Ru3Ge4Sb3 (Im-3m) | r²SCAN | ΔHf: -0.1 eV atom⁻¹
La4AuIn (P4/mmm) | GGA-PBEsol | ΔHf: -0.4 eV atom⁻¹
Ba6Hf5TiO18 (Cmmm) | r²SCAN | ΔHf: -3.6 eV atom⁻¹
AuInSiTe4 (I-4) | r²SCAN | ΔHf: -0.2 eV atom⁻¹
NiAlSi (Ima2) | r²SCAN | ΔHf: -0.4 eV atom⁻¹
Li3Mn4CoNi4Si4 (P-43m) | r²SCAN | ΔHf: -0.4 eV atom⁻¹
LuNbO3 (Ima2), no spin | r2SCAN+rVV10 | ΔHf: -3.4 eV atom⁻¹
Mg3NbN3F (R3m) | r²SCAN | ΔHf: -1.6 eV atom⁻¹
Hf4CN2 (C2/m) | r²SCAN | ΔHf: -1.4 eV atom⁻¹
BaCeAs2 (Fd-3m) | r2SCAN+rVV10 | ΔHf: -1.5 eV atom⁻¹
Y2Sc3Se5 (R-3m) | r²SCAN | ΔHf: -1.9 eV atom⁻¹
Sc4GaGe3O4 (P-4m2) | r²SCAN | ΔHf: -2.2 eV atom⁻¹
ScZr2Ir2AgSnSb2 (Imm2) | HSEsol | ΔHf: -0.9 eV atom⁻¹
DyNi4B (P6/mmm) | r²SCAN | ΔHf: -0.5 eV atom⁻¹
Ti2Nb3Co4CuGe5 (I-4m2) | r²SCAN | ΔHf: -0.5 eV atom⁻¹
hafnium(IV) oxide (C2/m) | PBE0 | ΔHf: -3.6 eV atom⁻¹; vs lab value: HfO2 (monoclinic, P21/c): formation enthalpy = -1113 kJ/mol (298 K)
CoNi2Pd (P4/mmm) | r²SCAN | ΔHf: 0.0 eV atom⁻¹
LiAl4O5(OH)3 (P21/m) | r²SCAN | ΔHf: -2.6 eV atom⁻¹
CuCl2 (Pnnm) | r²SCAN | ΔHf: -0.7 eV atom⁻¹; vs lab value: CuCl2 (C2/m): formation enthalpy = -220.1 kJ/mol (298 K)
Ac2ScAlO6 (C2/m) | r²SCAN | ΔHf: -3.7 eV atom⁻¹
Zr2MoC3 (P63/mmc) | r²SCAN | ΔHf: -0.5 eV atom⁻¹
Fe4CoAlSi4 (R3m) | r²SCAN | ΔHf: -0.3 eV atom⁻¹
La4O2NTe2F (C222) | r²SCAN | ΔHf: -3.0 eV atom⁻¹
ThSb2O7 (Imma) | HSE | ΔHf: -2.1 eV atom⁻¹